AlB2P3 (11-20) surface (P3m1), 6.8 Å thick layer by PBE -> electron affinity 4.7 eV
rock-salt CdS (Fm-3m), (110) surface, 13.4 Å film by PBE (remark: doubtful: it includes the strain energy of another functional's geometry) -> surface energy 0.6 J/m²
orthorhombic TiNiSi (001) surface (Pnma), 3.5 Å thick layer by PBEsol -> mean distance to the nearest neighbour 2.319 Å, distance between the film's outermost nuclei 2.115 Å, shortest distance between two atoms 2.203 Å
2H-SiC (P63mc) by HSEsol -> theoretical smallest direct gap 5.008 eV; vs observed: SiC (cubic, F-43m): smallest direct gap = 6.0 eV (300 K)
ZnGeN2 (P3m1) by r2SCAN -> theoretical gap between filled and empty levels 0.000 eV
CdZnS2 (P3m1), (11-20) surface, 5.9 Å film by MACE-MPA-0 (machine-learned potential) -> surface energy 0.3 J/m²
GeSb2Te4 (R3m), isolated sheet, 1L by HSE06 (remark: doubtful) -> ionization energy 4.7 eV
Mg2Fe2Cl2I5Br, isolated sheet by PBE (remark: doubtful: it includes the strain energy of another functional's geometry) -> energy of mixing from MgFeClBr3 and MgFeClI3 as such sheets -1.248 meV/atom
Al2PAs (11-20) surface (R3m), 7.9 Å thick layer by vdW-DF-cx -> ionization energy 5.5 eV
ScAl3O6 (10-10) surface (P-3m1), 5.4 Å thick layer by rigid-ion Morse (force field) -> surface energy 1.8 J/m²
InAlN2 (11-20) surface (P3m1), 8.2 Å thick layer by PBEsol+D3 -> ionization energy 5.3 eV
Al2H3P3O9 (P63/m), F(O) (2-fold site), 1/18 substitution by PBE -> lattice constant a 8.077 Å, lattice constant c 7.230 Å, mean distance from the doped site to its nearest neighbour 1.716 Å, change in volume per atom 2.300 %
Ga2NAs (R3m), Sn(N), 1/7 substitution by PBE (remark: doubtful: it includes the strain energy of another functional's geometry) -> substitution energy 0.0 eV
ZnTe (F-43m), (110) surface, 4.4 Å film by PBEsol -> electron affinity 3.0 eV; vs observed: ZnTe (zincblende, F-43m): electron affinity = 3.53 eV
TiRuO3 (R3c) by LAK -> electron effective mass 1.43 electron masses
ZrCrRu2 (110) surface (P4/mmm), 4.5 Å thick layer by PBE -> mean distance to the nearest neighbour 2.530 Å, distance between the film's outermost nuclei 2.429 Å, shortest distance between two atoms 2.474 Å